Calculated properties

unpassivated Ge(111)-2×2 surface with germanium adatoms, neutral S atom on Ge's site, periodic surface cell, 1.66 nm² / r²SCAN+rVV10 (remark: includes a rearrangement of the surface) / mean length of the S atom's bonds to the host (in the top atomic layer (a site that bears an adatom)) 2.43 Å / average S–host bond length for S in the second atomic layer 2.44 Å
clean GaAs(001)-β2(2×4), neutral S atom on As's site, periodic surface cell, 2.55 nm² / r²SCAN+rVV10 (remark: the reference has a trapped carrier, so it depends on that one's depth) / ⟨d(S–host)⟩ for the bonds of S in the top atomic layer 2.39 Å / mean length of the S atom's bonds to the host (in the third atomic layer (a fourfold site)) 2.44 Å / fifth-layer mean S–host bond length 2.45 Å / mean length of the S atom's bonds to the host (in the seventh atomic layer) 2.46 Å